First-principles data

1. Na2IrTeO6 (R3): DFT-r2SCAN ΔEf -1.4 eV per atom